Simulation summary

## CsRbPdSe2 (C2/m), C2/m order with 43% unlike pairs
PET-OMat-S (machine-learned potential) results
energy measured from that of the C2/m ordering with an unlike-pair fraction of 71%: -2.267 meV atom⁻¹